1. initially bare W(110), then modified (added F: 3.5 per nm²), recoil ejection of WF from the surface, kick along the outward normal to the group WF as a whole with ligands that it shared with its neighbours, which has 10 W-W and 1 F-W bonds to the surface and whose W lies 1.57 Å below the highest atom, 0.85 nm² cell at 0 K: r2SCAN mean tungsten-tungsten bond length to the surface before the kick 2.90 angstrom, fluorine–tungsten bond length to the surface before the kick 2.10 angstrom, W-F bond distance internal to the group, pre-kick 2.14 angstrom, Q_Bader(group) before recoil -0.46 e, QTAIM charge of the kicked W atom prior to the kick 0.22 e, average net atomic charge (Bader) per W atom bonded to it before the recoil is applied 0.09 e